With GFN1-xTB (tight binding), we obtain for ordered Ge0.2Si0.8C (space group R3m) (at 10 GPa) an electronic density of states near the Fermi level (within about 0.2 eV) of 0.150 states/eV per atom.